Simulation summary

formula; theory; remark; result
CdZnO (12.5% Cd)/MgZnO (6.25% Mg) interface, (0001) orientation, at the in-plane lattice constant of GaN; HSE06 + SOC; -; "electron barrier from Cd₀.₁₂₅Zn₀.₈₇₅O into Mg₀.₀₆₂₅Zn₀.₉₃₇₅O 0.402 eV; theoretical energy gap of Cd₀.₁₂₅Zn₀.₈₇₅O 2.10 eV; theoretical energy gap of Mg₀.₀₆₂₅Zn₀.₉₃₇₅O 2.59 eV"
LaYO₃/LaLuO₃ interface, (001) orientation, at the in-plane lattice constant of LaLuO₃; a dielectric-dependent hybrid + SOC; this method failed a lab check: barrier for electrons; electron barrier from LaYO₃ into LaLuO₃ 0.0682 eV
Si/SiGe (31.25% Ge) interface, (001) orientation, at the in-plane lattice constant of Ge; HSE06 + SOC; -; "electron barrier from Si into Si₀.₆₈₇₅Ge₀.₃₁₂₅ 0.252 eV; hole barrier from Si into Si₀.₆₈₇₅Ge₀.₃₁₂₅ -0.152 eV; theoretical energy gap of Si 0.469 eV; theoretical energy gap of Si₀.₆₈₇₅Ge₀.₃₁₂₅ 0.568 eV"
InP0.5625Sb0.4375/In0.125Al0.875Sb on In0.125Al0.875Sb(110); HSE06 + SOC; -; "electron barrier from InP₀.₅₆₂₅Sb₀.₄₃₇₅ into In₀.₁₂₅Al₀.₈₇₅Sb 1.13 eV; hole barrier from InP₀.₅₆₂₅Sb₀.₄₃₇₅ into In₀.₁₂₅Al₀.₈₇₅Sb -0.0358 eV; theoretical energy gap of InP₀.₅₆₂₅Sb₀.₄₃₇₅ 0.402 eV; theoretical energy gap of In₀.₁₂₅Al₀.₈₇₅Sb 1.49 eV"
β-AlGaO₃/β-(Al₀.₃₇₅Ga₀.₆₂₅)₂O₃ interface, (010) orientation, at the in-plane lattice constant of β-Al₀.₅Ga₁.₅O₃; a dielectric-dependent hybrid + SOC; -; "electron barrier from β-AlGaO3 into β-(Al0.375Ga0.625)2O3 -0.325 eV; theoretical energy gap of β-AlGaO₃ 6.26 eV; theoretical energy gap of β-(Al0.375Ga0.625)2O3 5.91 eV"
β-(In₀.₁₂₅Ga₀.₈₇₅)₂O₃/β-Al₀.₂₅In₀.₅Ga₁.₂₅O₃ interface, (010) orientation, at the in-plane lattice constant of β-Al₀.₅In₀.₅GaO₃; a dielectric-dependent hybrid + SOC; -; "electron barrier from β-(In0.125Ga0.875)2O3 into β-Al0.25In0.5Ga1.25O3 -0.0238 eV; theoretical energy gap of β-(In0.125Ga0.875)2O3 4.71 eV; theoretical energy gap of β-Al₀.₂₅In₀.₅Ga₁.₂₅O₃ 4.56 eV"
In0.0625Ga0.9375As0.9375P0.0625/Al0.6875Ga0.3125As on In0.0625Al0.9375As(001); HSE06 + SOC; -; "electron barrier from In₀.₀₆₂₅Ga₀.₉₃₇₅As₀.₉₃₇₅P₀.₀₆₂₅ into Al₀.₆₈₇₅Ga₀.₃₁₂₅As 0.360 eV; hole barrier from In₀.₀₆₂₅Ga₀.₉₃₇₅As₀.₉₃₇₅P₀.₀₆₂₅ into Al₀.₆₈₇₅Ga₀.₃₁₂₅As 0.380 eV; theoretical energy gap of In₀.₀₆₂₅Ga₀.₉₃₇₅As₀.₉₃₇₅P₀.₀₆₂₅ 1.18 eV; theoretical energy gap of Al₀.₆₈₇₅Ga₀.₃₁₂₅As 1.92 eV"
GaSb/In₀.₇₅Ga₀.₂₅As₀.₈₁₂₅Sb₀.₁₈₇₅ interface, (001) orientation, at the in-plane lattice constant of GaSb; HSE06 + SOC; -; "electron barrier from GaSb into In₀.₇₅Ga₀.₂₅As₀.₈₁₂₅Sb₀.₁₈₇₅ -0.807 eV; hole barrier from GaSb into In₀.₇₅Ga₀.₂₅As₀.₈₁₂₅Sb₀.₁₈₇₅ 0.346 eV; theoretical energy gap of GaSb 0.589 eV; theoretical energy gap of In₀.₇₅Ga₀.₂₅As₀.₈₁₂₅Sb₀.₁₈₇₅ 0.128 eV"
Al0.9375Ga0.0625Sb/Al0.25Ga0.75Sb on GaSb(110); HSE06 + SOC; -; "electron barrier from Al₀.₉₃₇₅Ga₀.₀₆₂₅Sb into Al₀.₂₅Ga₀.₇₅Sb -0.223 eV; hole barrier from Al₀.₉₃₇₅Ga₀.₀₆₂₅Sb into Al₀.₂₅Ga₀.₇₅Sb -0.290 eV; theoretical energy gap of Al₀.₉₃₇₅Ga₀.₀₆₂₅Sb 1.40 eV; theoretical energy gap of Al₀.₂₅Ga₀.₇₅Sb 0.886 eV"
InAsP (6.25% P)/InAlAs (18.75% In) interface, (001) orientation, at the in-plane lattice constant of InP; HSE06 + SOC; -; "electron barrier from InAs₀.₉₃₇₅P₀.₀₆₂₅ into In₀.₁₈₇₅Al₀.₈₁₂₅As 0.914 eV; hole barrier from InAs₀.₉₃₇₅P₀.₀₆₂₅ into In₀.₁₈₇₅Al₀.₈₁₂₅As 0.451 eV; theoretical energy gap of InAs₀.₉₃₇₅P₀.₀₆₂₅ 0.388 eV; theoretical energy gap of In₀.₁₈₇₅Al₀.₈₁₂₅As 1.75 eV"
InGaSb (31.25% In)/In₀.₁₈₇₅Al₀.₆₂₅Ga₀.₁₈₇₅Sb interface, (001) orientation, at the in-plane lattice constant of InAs₀.₃₇₅Sb₀.₆₂₅; HSE06 + SOC; a layer has next to no gap; "electron barrier from In₀.₃₁₂₅Ga₀.₆₈₇₅Sb into In₀.₁₈₇₅Al₀.₆₂₅Ga₀.₁₈₇₅Sb 0.678 eV; hole barrier from In₀.₃₁₂₅Ga₀.₆₈₇₅Sb into In₀.₁₈₇₅Al₀.₆₂₅Ga₀.₁₈₇₅Sb 0.277 eV; theoretical energy gap of In₀.₃₁₂₅Ga₀.₆₈₇₅Sb 0.0412 eV; theoretical energy gap of In₀.₁₈₇₅Al₀.₆₂₅Ga₀.₁₈₇₅Sb 0.997 eV"
InGaAs (25% In)/GaAsSb (31.25% Sb) interface, (001) orientation, at the in-plane lattice constant of GaAs₀.₆₈₇₅Sb₀.₃₁₂₅; HSE06 + SOC; -; "electron barrier from In₀.₂₅Ga₀.₇₅As into GaAs₀.₆₈₇₅Sb₀.₃₁₂₅ 0.277 eV; hole barrier from In₀.₂₅Ga₀.₇₅As into GaAs₀.₆₈₇₅Sb₀.₃₁₂₅ -0.272 eV; theoretical energy gap of In₀.₂₅Ga₀.₇₅As 0.814 eV; theoretical energy gap of GaAs₀.₆₈₇₅Sb₀.₃₁₂₅ 0.819 eV"
In₀.₅Ga₀.₅As₀.₅₆₂₅Sb₀.₄₃₇₅/In₀.₀₆₂₅Al₀.₈₇₅Ga₀.₀₆₂₅As interface, (001) orientation, at the in-plane lattice constant of InP; HSE06 + SOC; -; "electron barrier from In₀.₅Ga₀.₅As₀.₅₆₂₅Sb₀.₄₃₇₅ into In₀.₀₆₂₅Al₀.₈₇₅Ga₀.₀₆₂₅As 0.445 eV; hole barrier from In₀.₅Ga₀.₅As₀.₅₆₂₅Sb₀.₄₃₇₅ into In₀.₀₆₂₅Al₀.₈₇₅Ga₀.₀₆₂₅As 0.851 eV; theoretical energy gap of In₀.₅Ga₀.₅As₀.₅₆₂₅Sb₀.₄₃₇₅ 0.351 eV; theoretical energy gap of In₀.₀₆₂₅Al₀.₈₇₅Ga₀.₀₆₂₅As 1.65 eV"
Ge/ZnS₀.₃₁₂₅Se₀.₆₂₅Te₀.₀₆₂₅ interface, (110) orientation, at the in-plane lattice constant of GaAs; HSE06 + SOC; this method failed a lab check: barrier for electrons; electron barrier from Ge into ZnS₀.₃₁₂₅Se₀.₆₂₅Te₀.₀₆₂₅ 0.0310 eV
β-Ga₂O₃/β-Al₁.₂₅In₀.₂₅Ga₀.₅O₃ interface, (001) orientation, at the in-plane lattice constant of β-Al₀.₅Ga₁.₅O₃; a dielectric-dependent hybrid + SOC; -; "electron barrier from β-Ga₂O₃ into β-Al₁.₂₅In₀.₂₅Ga₀.₅O₃ 0.651 eV; theoretical energy gap of β-Ga₂O₃ 5.15 eV; theoretical energy gap of β-Al₁.₂₅In₀.₂₅Ga₀.₅O₃ 6.00 eV"
In₀.₁₈₇₅Al₀.₂₅Ga₀.₅₆₂₅As/Al₀.₇₅Ga₀.₂₅As₀.₁₂₅P₀.₈₇₅ interface, (001) orientation, at the in-plane lattice constant of GaAs; HSE06 + SOC; -; "electron barrier from In₀.₁₈₇₅Al₀.₂₅Ga₀.₅₆₂₅As into Al₀.₇₅Ga₀.₂₅As₀.₁₂₅P₀.₈₇₅ -0.220 eV; hole barrier from In₀.₁₈₇₅Al₀.₂₅Ga₀.₅₆₂₅As into Al₀.₇₅Ga₀.₂₅As₀.₁₂₅P₀.₈₇₅ 0.631 eV; theoretical energy gap of In₀.₁₈₇₅Al₀.₂₅Ga₀.₅₆₂₅As 1.43 eV; theoretical energy gap of Al₀.₇₅Ga₀.₂₅As₀.₁₂₅P₀.₈₇₅ 1.84 eV"
InGaP (50% In)/In₀.₃₁₂₅Al₀.₃₁₂₅Ga₀.₃₇₅P interface, (001) orientation, at the in-plane lattice constant of GaAs; HSE06 + SOC; -; "electron barrier from In₀.₅Ga₀.₅P into In₀.₃₁₂₅Al₀.₃₁₂₅Ga₀.₃₇₅P 0.000830 eV; hole barrier from In₀.₅Ga₀.₅P into In₀.₃₁₂₅Al₀.₃₁₂₅Ga₀.₃₇₅P 0.104 eV; theoretical energy gap of In₀.₅Ga₀.₅P 1.94 eV; theoretical energy gap of In₀.₃₁₂₅Al₀.₃₁₂₅Ga₀.₃₇₅P 2.04 eV"
β-Al1.5In0.5O3/β-In0.25Ga1.75O3 on β-Ga2O3(−201); a dielectric-dependent hybrid + SOC; -; "electron barrier from β-Al₁.₅In₀.₅O₃ into β-In₀.₂₅Ga₁.₇₅O₃ -1.04 eV; theoretical energy gap of β-Al₁.₅In₀.₅O₃ 6.11 eV; theoretical energy gap of β-In₀.₂₅Ga₁.₇₅O₃ 4.87 eV"
Ge/In0.5625Al0.4375As0.375P0.625 on Ge(110); HSE06 + SOC; this method failed a lab check: barrier for electrons; electron barrier from Ge into In₀.₅₆₂₅Al₀.₄₃₇₅As₀.₃₇₅P₀.₆₂₅ 0.122 eV
InP/In₀.₆₂₅Al₀.₃₇₅P₀.₆₂₅Sb₀.₃₇₅ interface, (001) orientation, at the in-plane lattice constant of InP; HSE06 + SOC; -; "electron barrier from InP into In₀.₆₂₅Al₀.₃₇₅P₀.₆₂₅Sb₀.₃₇₅ 0.469 eV; hole barrier from InP into In₀.₆₂₅Al₀.₃₇₅P₀.₆₂₅Sb₀.₃₇₅ -0.524 eV; theoretical energy gap of InP 1.38 eV; theoretical energy gap of In₀.₆₂₅Al₀.₃₇₅P₀.₆₂₅Sb₀.₃₇₅ 1.33 eV"
In₀.₂₅Ga₀.₇₅As₀.₃₁₂₅Sb₀.₆₈₇₅/Al₀.₅₆₂₅Ga₀.₄₃₇₅As₀.₁₂₅Sb₀.₈₇₅ interface, (001) orientation, at the in-plane lattice constant of InAs; HSE06 + SOC; -; "electron barrier from In₀.₂₅Ga₀.₇₅As₀.₃₁₂₅Sb₀.₆₈₇₅ into Al₀.₅₆₂₅Ga₀.₄₃₇₅As₀.₁₂₅Sb₀.₈₇₅ 0.746 eV; hole barrier from In₀.₂₅Ga₀.₇₅As₀.₃₁₂₅Sb₀.₆₈₇₅ into Al₀.₅₆₂₅Ga₀.₄₃₇₅As₀.₁₂₅Sb₀.₈₇₅ 0.205 eV; theoretical energy gap of In₀.₂₅Ga₀.₇₅As₀.₃₁₂₅Sb₀.₆₈₇₅ 0.336 eV; theoretical energy gap of Al₀.₅₆₂₅Ga₀.₄₃₇₅As₀.₁₂₅Sb₀.₈₇₅ 1.29 eV"
InGaAs (75% In)/InAs interface, (110) orientation, at the in-plane lattice constant of In₀.₇₅Ga₀.₂₅As; HSE06 + SOC; -; "electron barrier from In₀.₇₅Ga₀.₂₅As into InAs 0.0263 eV; hole barrier from In₀.₇₅Ga₀.₂₅As into InAs -0.0844 eV; theoretical energy gap of In₀.₇₅Ga₀.₂₅As 0.421 eV; theoretical energy gap of InAs 0.362 eV"
AlAs0.0625Sb0.9375/In0.875Al0.125As on AlSb(001); HSE06 + SOC; -; "electron barrier from AlAs₀.₀₆₂₅Sb₀.₉₃₇₅ into In₀.₈₇₅Al₀.₁₂₅As -1.25 eV; hole barrier from AlAs₀.₀₆₂₅Sb₀.₉₃₇₅ into In₀.₈₇₅Al₀.₁₂₅As 0.125 eV; theoretical energy gap of AlAs₀.₀₆₂₅Sb₀.₉₃₇₅ 1.47 eV; theoretical energy gap of In₀.₈₇₅Al₀.₁₂₅As 0.349 eV"
β-Ga₂O₃/β-(In₀.₁₂₅Ga₀.₈₇₅)₂O₃ interface, (2̄01) orientation, at the in-plane lattice constant of β-AlIn₀.₂₅Ga₀.₇₅O₃; a dielectric-dependent hybrid + SOC; -; "electron barrier from β-Ga2O3 into β-(In0.125Ga0.875)2O3 -0.0460 eV; theoretical energy gap of β-Ga₂O₃ 5.10 eV; theoretical energy gap of β-(In0.125Ga0.875)2O3 4.90 eV"
In0.875Ga0.125P/InP on InP(001); HSE06 + SOC; -; "electron barrier from In₀.₈₇₅Ga₀.₁₂₅P into InP -0.00769 eV; hole barrier from In₀.₈₇₅Ga₀.₁₂₅P into InP 0.0466 eV; theoretical energy gap of In₀.₈₇₅Ga₀.₁₂₅P 1.35 eV; theoretical energy gap of InP 1.38 eV"
β-(Al₀.₁₂₅Ga₀.₈₇₅)₂O₃/β-(In₀.₁₂₅Ga₀.₈₇₅)₂O₃ interface, (001) orientation, at the in-plane lattice constant of β-Ga₂O₃; a dielectric-dependent hybrid + SOC; -; "electron barrier from β-(Al0.125Ga0.875)2O3 into β-(In0.125Ga0.875)2O3 -0.361 eV; theoretical energy gap of β-(Al0.125Ga0.875)2O3 5.23 eV; theoretical energy gap of β-(In0.125Ga0.875)2O3 4.86 eV"
In₀.₁₂₅Al₀.₃₁₂₅Ga₀.₅₆₂₅As₀.₅P₀.₄₃₇₅Sb₀.₀₆₂₅/InAlP (50% In) interface, (001) orientation, at the in-plane lattice constant of GaAs; HSE06 + SOC; -; "electron barrier from In₀.₁₂₅Al₀.₃₁₂₅Ga₀.₅₆₂₅As₀.₅P₀.₄₃₇₅Sb₀.₀₆₂₅ into In₀.₅Al₀.₅P -0.194 eV; hole barrier from In₀.₁₂₅Al₀.₃₁₂₅Ga₀.₅₆₂₅As₀.₅P₀.₄₃₇₅Sb₀.₀₆₂₅ into In₀.₅Al₀.₅P 0.595 eV; theoretical energy gap of In₀.₅Al₀.₅P 2.20 eV"
GaAs/GaAsSb (31.25% Sb) interface, (001) orientation, at the in-plane lattice constant of GaAs; HSE06 + SOC; -; "electron barrier from GaAs into GaAs₀.₆₈₇₅Sb₀.₃₁₂₅ 0.0780 eV; hole barrier from GaAs into GaAs₀.₆₈₇₅Sb₀.₃₁₂₅ -0.474 eV; theoretical energy gap of GaAs 1.30 eV; theoretical energy gap of GaAs₀.₆₈₇₅Sb₀.₃₁₂₅ 0.909 eV"
GaAsSb (75% Sb)/InAs interface, (001) orientation, at the in-plane lattice constant of InP; HSE06 + SOC; -; "electron barrier from GaAs₀.₂₅Sb₀.₇₅ into InAs -0.791 eV; hole barrier from GaAs₀.₂₅Sb₀.₇₅ into InAs 0.476 eV; theoretical energy gap of GaAs₀.₂₅Sb₀.₇₅ 0.634 eV; theoretical energy gap of InAs 0.319 eV"
InGaAs (62.5% In)/In₀.₃₇₅Al₀.₃₇₅Ga₀.₂₅As₀.₃₁₂₅Sb₀.₆₈₇₅ interface, (001) orientation, at the in-plane lattice constant of In₀.₆₂₅Al₀.₃₇₅As; HSE06 + SOC; -; "electron barrier from In₀.₆₂₅Ga₀.₃₇₅As into In₀.₃₇₅Al₀.₃₇₅Ga₀.₂₅As₀.₃₁₂₅Sb₀.₆₈₇₅ 0.854 eV; hole barrier from In₀.₆₂₅Ga₀.₃₇₅As into In₀.₃₇₅Al₀.₃₇₅Ga₀.₂₅As₀.₃₁₂₅Sb₀.₆₈₇₅ -0.515 eV; theoretical energy gap of In₀.₆₂₅Ga₀.₃₇₅As 0.514 eV; theoretical energy gap of In₀.₃₇₅Al₀.₃₇₅Ga₀.₂₅As₀.₃₁₂₅Sb₀.₆₈₇₅ 0.853 eV"
InGaAs (43.75% In)/In₀.₂₅Al₀.₄₃₇₅Ga₀.₃₁₂₅As interface, (001) orientation, at the in-plane lattice constant of In₀.₃₇₅Al₀.₆₂₅As; HSE06 + SOC; -; "electron barrier from In₀.₄₃₇₅Ga₀.₅₆₂₅As into In₀.₂₅Al₀.₄₃₇₅Ga₀.₃₁₂₅As 0.491 eV; hole barrier from In₀.₄₃₇₅Ga₀.₅₆₂₅As into In₀.₂₅Al₀.₄₃₇₅Ga₀.₃₁₂₅As 0.223 eV; theoretical energy gap of In₀.₄₃₇₅Ga₀.₅₆₂₅As 0.719 eV; theoretical energy gap of In₀.₂₅Al₀.₄₃₇₅Ga₀.₃₁₂₅As 1.43 eV"
InP/InAlP (87.5% In) interface, (001) orientation, at the in-plane lattice constant of AlP₀.₄₃₇₅Sb₀.₅₆₂₅; HSE06 + SOC; -; "electron barrier from InP into In₀.₈₇₅Al₀.₁₂₅P 0.169 eV; hole barrier from InP into In₀.₈₇₅Al₀.₁₂₅P 0.0623 eV; theoretical energy gap of InP 1.39 eV; theoretical energy gap of In₀.₈₇₅Al₀.₁₂₅P 1.62 eV"